When the Se + W system (two neutral atoms in free space) (ΔE = E_pair − ΣE_atom, lowest electronic state identified) is calculated with scalar-relativistic ωB97M-V (remark: not checked against measurements), the two-body interaction energy at 0.35 Å separation is 8621.3 eV, the two-body interaction energy at 0.4 Å separation is 5872.8 eV, the two-body interaction energy at 0.45 Å separation is 4137.1 eV, the two-body interaction energy at 0.5 Å separation is 2972.0 eV, the two-body interaction energy at 0.6 Å separation is 1555.0 eV and the two-body interaction energy at 0.7 Å separation is 860.2 eV.
We ran r2SCAN+rVV10 on HfCl4 adsorbed on a full inhibitor layer of butanethiol (bound by BuSH → C4H9S* + H*; 0.7 per nm²) on dried amorphous SiO2, with strained, exposed Si and 1.4 free OH per nm² (1.45 nm² cell) (remark: one patch of a glass that a learned potential made; the slab has a lower form) and found that its closest Cl···H contact, Cl of the molecule to H of an inhibitor is 2.38 angstrom, its shortest adsorbate–surface Hf–O distance (Hf of the adsorbate, O of the surface) is 2.46 angstrom, its z-position of the precursor Hf relative to the top heavy atom of the undisturbed layer is 0.3 angstrom and its net Bader charge of the adsorbed molecule is -0.02 e.
When the reaction Mo(CH2CHCH2)Cp(CO)2* + H* → MoCp(CO)2* + CH3CHCH2* on Mo(111) is calculated with RPBE//rev-vdW-DF2 (remark: the path may rise further; only an estimate, as no saddle converged), the energy barrier measured from the isolated adsorbed reactants is 0.85 eV.
We ran r2SCAN+rVV10 on a freestanding (111)-oriented HfO₂ thin film 6 cation layers thick, cut from the ferroelectric orthorhombic Pca2_1 phase (bulk polarization along c, 1×2 supercell, OH⁻ on the positive termination and H⁺ on the negative one, each at a coverage of 2 per 90 Å² cell) (remark: not checked against measurements) and found that its mean length of the bonds from OH to its 2 coordinating metal ions at the negative polar termination is 2.19 angstrom and its mean atoms-in-molecules (AIM) charge of OH shared by 2 cations on the negatively poled face is -0.70 e.
We ran RPBE on Zn solute at the (112̄2)[11̄00] symmetrical tilt grain boundary in hcp Ru (solute coverage of one atom per 0.95 nm²) (remark: the same calculation in r2SCAN missed its lab check) and found that its solute segregation energy to the lowest-energy site from a substitutional site in bulk Ru (negative if bound) is -0.35 eV.
When an O atom (bonded to 3 Al at 1.77 to 1.92 Å; 5.5 Å from the defect's centre; 5.2 Å into the amorphous Al2O3 from the interface) at an O vacancy (charge 0; 5.8 Å into the amorphous Al2O3 from the interface) in a stack of Al₂O₃/cation-terminated In₀.₅Ga₀.₅As(001) is calculated with r2SCAN ΔSCF on HSE06 geometries (remark: atoms' shifts narrowly missed their lab check; one small model of the interface; the alloy is an ordered stand-in; not converged with the cell's size), the O 1s chemical shift from the average binding energy in the bulk-like region of the amorphous Al₂O₃ in the absence of the defect is 0.02 eV.
We ran transition-state theory on HSE06-D3(BJ)//r2SCAN+rVV10 on H2 adsorbed on a full inhibitor layer of trimethoxy(propyl)silane (bound by Si(nPr)(OMe)3 + H* → SiC5H13O2* + CH4O; 2.0 per nm²) on a-TiO₂ with an OH site density of 4.1 sites/nm² (at a gas pressure of 10 Pa, in a 1.46 nm² simulation cell) (remark: r2SCAN+rVV10 missed its lab check on layers' densities and losses; one patch of a glass that a learned potential made) and found that its log10 of the equilibrium site occupancy (fraction of sites) by the intact molecule at 250 °C, neglecting reactions is -8.9.
We ran rev-vdW-DF2 on the reaction Ni(CH2CHCH2)(Cp)* → Ni(CH2CCH2)(Cp)* + H* on Ni-terminated δ-Ni2Si(100) (axes b < a < c) (remark: this method missed its lab check; the barrier may be too low, as DFT didn't follow the whole path; DFT didn't follow the whole path) and found that its intrinsic activation energy of the surface step, from the adsorbed reactant is 1.51 eV and its apparent activation energy relative to the gas-phase reactant is -1.75 eV.
We ran DFT (PBEsol) on Sb substituting for Si at the coincidence interface of B20 CoSi(001) with O-terminated α-quartz SiO2(0001) (one solute atom per 1.54 nm², matched at 8:7 surface cells, rotated by 0°, SiO2 strained by 2.9% and 1.8%) (remark: not checked against measurements; an idealized interface, with no sites tried inside the SiO2; the partner has distorted; the host has moments that may be an artifact; the interface was relaxed in a higher electronic state) and found that its minimum segregation energy over all sites, relative to a substitutional site in bulk CoSi (negative if bound) is -1.76 eV.
When polar orthorhombic Hf₀.₅Zr₀.₅O₂ with Si substituting for 6.25% of the cations (-2% biaxial strain relative to the polar phase's (111) plane, lowest-energy orientation for this phase, one Hf₁₅Zr₁₅Si₂O₆₄ SQS cell) is calculated with r2SCAN+rVV10 (remark: not checked against measurements), the shortest lattice parameter of the pseudocubic cell is 4.975 angstrom, the pseudocubic lattice parameter b_pc, with a_pc ≤ b_pc ≤ c_pc is 5.011 angstrom and the longest pseudocubic lattice constant is 5.262 angstrom.
When the band of the Hf-Cl stretch of Cl bonded to Hf (mixed with the motion of the slab's own bonds; the lower in wavenumber of 2 such; one mode per cell) at the reacting site after the step HfCl4 → HfCl3* + Cl* on p(2×2) buckled-dimer reconstruction of clean Si(100) (in-plane cell area of 1.2 nm²) is calculated with rev-vdW-DF2 (remark: the product may have lower forms; less sure, as it couples to atoms that were held), the harmonic normal-mode frequency is 314 1/cm.
We ran r2SCAN ΔSCF on r2SCAN+rVV10 geometries on a C atom (bonded to 3 H and N; C-N 1.48 Å; one of 7 alike) of intact adsorbed Mo(NMe2)4 on Al₂O₃ (amorphous, 7.2 surface OH per nm²) (surface coverage 0.90 nm⁻²) (remark: not checked against measurements; one small patch, and a learned potential made the glass; the surface is metastable, as it has a lower form; at best metastable, as a reacted form is lower) and found that its core-level C 1s binding-energy shift (relative to C bonded to 3 H and N in gaseous Mo(NMe2)4) is 0.13 eV, its initial-state part of the C 1s shift (relative to C bonded to 3 H and N in gaseous Mo(NMe2)4) is 0.90 eV and its final-state (screening) part of the C 1s shift (relative to C bonded to 3 H and N in gaseous Mo(NMe2)4) is -0.77 eV.
We ran HSE06 ΔSCF on r2SCAN geometries on an In atom (neighbours O at 2.10, 2.12, 2.14, 2.16, 2.20 and 2.49 Å; nearest metal Ga at 3.34 Å; 2.63 Å from the defect) at interstitial H (charge +1; as a hydroxyl; nearest metals Zn at 2.4 Å, Zn at 2.5 Å, In at 2.6 Å, In at 2.8 Å and Ga at 3.3 Å) in melt-quenched amorphous InGaZnO₄ (quench rate 3 K/ps) (remark: not checked against measurements; a learned potential made the glass; without the cell's charged background, about 0.2 eV higher per unit of positive charge) and found that its In 3d core-level binding energy shift relative to the In average in the defect-free film is 0.15 eV.
When an inhibitor layer of CF3COOH (bound by CF3COOH → C2O2F3* + ½ H2) on clean TiN(100) (A = 1.78 nm² per cell) is calculated with r2SCAN+rVV10 (remark: this method missed its lab check on layers' densities and losses), the coverage at saturation, defined by site exhaustion or by further molecules gaining over 2.0 eV less than the first is 5.6 molecules per nm².
We ran ωB97M-V//ωB97X-D3(BJ) on gaseous Ta(OH) (name: hydroxotantalum) and found that its Ta 6s contribution to the orbital from which the electron is removed in vertical ionisation is 89 %, its proportion of the orbital vacated on vertical ionisation lying outside the occupied shells of the free atoms is 6 % and its root-mean-square (RMS) radius of the orbital from which the electron is removed in vertical ionization is 1.9 angstrom.
We ran PBE0-D3(BJ)/SMD//B3LYP-D4 on silicon–bromine bond cleavage by NH₃ in aqueous media on a halogen-etched silicon surface modeled as a Si(SiH₃)₃–Br cluster (3 additional explicit H₂O, etchant at 1 mol L⁻¹, associative reaction path) (remark: this method missed its lab check) and found that its largest free energy barrier at 25 °C measured from the reactants or any preceding minimum is 47.5 kJ/mol and its log₁₀(k_TST/s⁻¹) per bond (25 °C, [etchant] = 1 M) is 4.5.
We ran RPBE//rev-vdW-DF2 on the formation of C* and N* from CN* on the Rh(111) facet with N preadsorbed at an areal density of 6.0 nm⁻² (in-plane cell area 1.01 nm²) (remark: the layer rearranges into a lower form than its reference; the layer has a lower arrangement that the search missed) and found that its reverse E_a relative to isolated adsorbed products is 1.56 eV.
We ran RPBE + transition-state theory with r2SCAN vibrations on the Mo adatom on Mo/Si-terminated A15 Mo3Si(100) (ideal bulk truncation, energetically most favorable termination) (remark: the same calculation in r2SCAN missed its lab check on pure metals' adatoms) and found that its log10 of the defect diffusion coefficient in cm²/s at 300 °C along the faster of two orthogonal surface directions is -16.1, its log10 δD (surface mass transport, cm³/s, 100 °C, faster of two perpendicular surface axes, stoichiometric crystal) is -47.6, its log10 δD (surface mass transport, cm³/s, 300 °C, faster of two perpendicular surface axes, stoichiometric crystal) is -34.4 and its log10 δD (surface mass transport, cm³/s, 400 °C, faster of two perpendicular surface axes, stoichiometric crystal) is -30.7.
When the reaction O-[C5H13O2Si]* + Hf(NMe2)4 → O-Hf(NMe2)3* + [C5H13O2Si]NMe2* (Hf(NMe2)4 = tetrakis(dimethylamido)hafnium) at a full inhibitor layer of trimethoxy(propyl)silane (bound by Si(nPr)(OMe)3 + H* → SiC5H13O2* + CH4O; 2.3 per nm²), less one molecule per cell, on hydroxylated monoclinic ZrO2(-111), with 4.5 bridging OH per nm² (1.33 nm² cell, gas at 10 Pa) is calculated with transition-state theory on ωB97M-V//r2SCAN+rVV10 (remark: not checked against measurements; from a constrained structure, not a true saddle; the true top may be higher; with estimated vibrations), the base-10 logarithm of the unimolecular rate constant from the adsorbed state in s⁻¹ at 250 °C is -15.7.
When Al(CH₃)-covered Ir(111) (in-plane cell area 1.03 nm²) is calculated with RPBE//rev-vdW-DF2 (remark: not checked against measurements), the mean energy of formation per adsorbate from Al(s), CH₄(g) and H₂(g) at 1.0 per nm² is -1.21 eV, the mean energy of formation per adsorbate from Al(s), CH₄(g) and H₂(g) at 2.9 per nm² is -1.20 eV, the mean energy of formation per adsorbate from Al(s), CH₄(g) and H₂(g) at 3.9 per nm² is -1.19 eV, the mean energy of formation per adsorbate from Al(s), CH₄(g) and H₂(g) at 5.8 per nm² is -1.13 eV, the mean energy of formation per adsorbate from Al(s), CH₄(g) and H₂(g) at 6.8 per nm² is -1.08 eV and the mean energy of formation per adsorbate from Al(s), CH₄(g) and H₂(g) at 8.7 per nm² is -0.80 eV.
We ran ωB97M-V//ωB97X-D3(BJ) on the gas-phase dissociative electron attachment e⁻ + AlMe2(NHtBu) → AlMe2 + NHtBu⁻ (remark: not checked against measurements) and found that its thermochemical threshold at 0 K is 3.73 eV.
When a Ga atom (bonded to 5 O at 1.92 to 2.03 Å) in amorphous In-Ga oxide (In:Ga = 1:5) (defect-free, quenched sample 1) is calculated with r2SCAN with semicore states (remark: such values missed their lab check; a learned potential made the glass), the ⁷¹Ga QCC (C_Q) is 21.5 MHz.
We ran DFT (r2SCAN) on an In atom (bonded to 5 O; 3.06 Å from the defect) at interstitial H (charge +1; as a hydroxyl; nearest metals Ga at 2.4 Å, Ga at 2.5 Å, Ga at 2.6 Å, Ga at 2.6 Å and In at 2.7 Å) in amorphous In-Ga-Zn oxide (In:Ga:Zn = 1:4:1) (remark: such values missed their lab check, which had only other elements; a learned potential made the glass) and found that its quadrupole coupling constant C_Q of ¹¹⁵In is -355 MHz and its asymmetry parameter of the nuclear quadrupole interaction is 0.60.
When the reaction [C4H11O3Si]* + Ru(tmm)(CO)3 → [C4H11O3Si]Ru(tmm)(CO)2* + CO (Ru(tmm)(CO)3 = tricarbonyl(trimethylenemethane)ruthenium) at a full inhibitor layer of butyltrihydroxysilane (bound by Si(nBu)(OH)3 + NH2* → SiC4H11O3* + NH3; 3.4 per nm²) on amorphous Si₃N₄ surface with 4.3 NH₂ nm⁻² and 4.3 NH nm⁻² (A = 1.16 nm² per cell) is calculated with r2SCAN+rVV10 (remark: one patch of a glass that a learned potential made; the slab has a lower form), the Ru–O distance between the reacting atoms in the transition state is 2.69 angstrom and the Ru–C distance between the reacting atoms in the transition state is 2.59 angstrom.